Computed values

1. BaYP2O8 in P-3m1, point defect S_P, 1 in 6: MS0 DOS within ~0.4 eV of EF 0.658 states/eV per atom
2. BaSr8Ca4 in I4/m, (100) slab, 22.1 Å film: PBEsol work function φ 2.6 eV
3. TaNiSi in R-3m, (11-20) surface, 3.9 Å film: r2SCAN surface energy per unit area 2.1 J m⁻²
4. Sc4BBi2 in I4/mmm, (001) slab, 22.4 Å film: LDA work function φ 3.0 eV